DFT results

formula & system & functional & remark & result \\
\hline
AlN(0001), with OH on three in four of the top Al atoms and H2O on the rest & C atom (in C8H26HfN4; bonded to 3 H and N; one of 8 alike) of reacted Hf(NMe2)4 (turned into C8H26HfN4 (with H2 from the slab, on O)), coverage 1.00 per nm² & PBEsol ΔSCF on r2SCAN+rVV10 geometries & not checked against measurements; the slab has an unscreened polarization field; the surface is metastable, as it has a lower form; other products may be lower & core-level C 1s binding-energy shift relative to C bonded to 3 H and N in gaseous Hf(NMe2)4, a mean over 8 such atoms 0.58 eV \\
bare (110) face of GaAs & C atom (in C6H14N; bonded to 3 H and C; one of 4 alike) of the adsorbed product of the step SiH3(NiPr2) → SiH3* + NiPr2*, coverage 0.74 per nm² & HSE06 ΔSCF on r2SCAN+rVV10 geometries & not checked against measurements; the product may have lower forms & C 1s CLS vs. the C site with 3 H and one C as bonded neighbors in gas-phase SiH3(NiPr2) -1.36 eV \\
trimethylsilylated α-cristobalite SiO2(101) (2.4 OSiMe3/nm², 2.4 OH/nm²) & C atom (in a molecule with no bond to the surface; bonded to H and 2 N) of intact adsorbed imidazole, coverage 0.61 per nm² & r2SCAN ΔSCF on r2SCAN+rVV10 geometries & not checked against measurements; one of several forms of this termination & core-level C 1s binding-energy shift (relative to C bonded to H and 2 N in gaseous imidazole) -0.77 eV; initial-state part of the C 1s shift (relative to C bonded to H and 2 N in gaseous imidazole) 0.24 eV; final-state (screening) part of the C 1s shift (relative to C bonded to H and 2 N in gaseous imidazole) -1.01 eV \\
SiO2/4H-SiC(11-20) system with nitrogen incorporation & C atom (bonded to 1 H at 1.11 Å and 3 Si at 1.94 to 1.99 Å; bonded to the added H; 6.9 Å into the 4H-SiC from the other interface) at interstitial H (charge +1; 7.3 Å into the 4H-SiC from the interface) in a stack & PBEsol ΔSCF on HSE06 geometries & atoms' shifts narrowly missed their lab check; one small model of the interface & C 1s CLS vs. the mean BE inside defect-free 4H-SiC 1.46 eV; ΔE_init(C 1s) relative to the mean binding energy inside defect-free 4H-SiC 1.46 eV; final-state (FS) part of the carbon 1s photoemission line shift from the interior average of the 4H-SiC in the absence of the defect 0.00 eV \\
hydroxylated (001) face of anatase-phase TiO2 bearing 4.7 terminal OH groups per square nanometer & C atom (in C11H18OTi; bonded to 3 H and O) of the adsorbed product of the step O-H* + O-Ti(C5Me5)(OMe)2* → (O)2Ti(C5Me5)(OMe)* + MeOH (earlier: Ti(C5Me5)(OMe)3 binds at O-H and loses OMe as MeOH), coverage 0.78 per nm² & PBEsol ΔSCF on r2SCAN+rVV10 geometries & not checked against measurements; the real surface's full reconstruction is left out; the product may have lower forms & core-level C 1s binding-energy shift (relative to C bonded to 3 H and O in gaseous Ti(C5Me5)(OMe)3) 0.30 eV \\
amorphous Si3N4 with 4.3 NH2 and 4.3 NH per nm² & C atom (bonded to 2 H and 2 C; one of 2 alike) of intact adsorbed butanal, coverage 0.86 per nm² & HSE06 ΔSCF on r2SCAN+rVV10 geometries & not checked against measurements; one small patch, and a learned potential made the glass; the surface is metastable, as it has a lower form; at best metastable, as a reacted form is lower & core-level C 1s binding-energy shift (relative to C bonded to 2 H and 2 C in gaseous butanal, a mean over 2 such atoms) -1.47 eV \\
(2×2) phase of fcc-site O on Ir(111) at 1/4 ML coverage & C atom (bonded to 3 H and C) of intact adsorbed EtCOOH, coverage 0.98 per nm² & r2SCAN ΔSCF on r2SCAN+rVV10 geometries & not checked against measurements; at best metastable, as a reacted form is lower; the hole is probably overscreened in this small cell & C 1s CLS (reference: C bonded to 3 H and C in gas-phase C2H5CO2H, work function φ of the adsorbate-free surface added) -0.48 eV; final-state (screening) part of the C 1s shift (relative to C bonded to 3 H and C in gaseous EtCOOH, after adding the adsorbate-free surface's work function) -1.43 eV \\
a-HfO2 (6.7 OH/nm²) & C atom (in C12H33HfN4; bonded to 2 H, N and C; C-N 1.48 Å, C-C 1.51 Å) of reacted Hf(NEtMe)4 (turned into C12H33HfN4 (with H from the slab, on O)), coverage 0.42 per nm² & PBEsol ΔSCF on r2SCAN+rVV10 geometries & not checked against measurements; one small patch, and a learned potential made the glass; other products may be lower & ΔBE(C 1s) vs. gas-phase TEMAHf (reference C bonded to 2 H, N and C) -0.46 eV \\
bare Cu(111) & C atom (in C5H4; bonded to 2 C, and to 2 Cu of the surface) of the adsorbed product of the step C5H5* → C5H4* + H* (earlier: Cp is adsorbed alone), coverage 1.14 per nm² & PBEsol ΔSCF on r2SCAN+rVV10 geometries & not checked against measurements; the product may have lower forms & core-level C 1s binding-energy shift (relative to C bonded to H and 2 C in gaseous CpH, C-C 1.35 to 1.46 Å, after adding the adsorbate-free surface's work function) -2.15 eV \\
bare Al(111) & C atom (in C3H9Pt; bonded to 3 H and Pt; C-Pt 2.13 Å; one of 2 alike) of reacted Pt(MeCp)Me3 (split into C3H9Pt (on Al) and C6H7 (on Al)), coverage 0.91 per nm² & PBEsol ΔSCF on r2SCAN+rVV10 geometries & not checked against measurements; other products may be lower & C 1s BE shift (adsorbate-free surface WF added, ref. C bonded to 3 H and Pt in MeCpPtMe3 gas) -1.72 eV \\
Si(100)-(2×1), with one Cl on each dimer atom & C atom (in C4H11O3P; bonded to 2 H and 2 C; C-C 1.53 Å) of reacted BuPO3H2 (bonded to the surface, from which Cl came loose), coverage 0.42 per nm² & HSE06 ΔSCF on r2SCAN+rVV10 geometries & not checked against measurements; other products may be lower & core-level C 1s binding-energy shift (relative to C bonded to 2 H and 2 C in gaseous BuPO3H2, 1.52 and 1.53 Å from its heavy neighbours) -0.09 eV \\
corundum (alumina) & C_Al–Ge_Al pair, charge 0, atom: C with 3 O at 1.50 to 1.51 Å and 1 Al at 2.10 Å, part of the defect & r2SCAN ΔSCF & such values missed their lab check; less sure, as charge may have moved towards the hole & C 1s BE shift referenced to the carbon-on-aluminum defect with charge +1 -4.37 eV; final-state screening term in ΔEB(C 1s) relative to C_Al(q = +1) -0.03 eV \\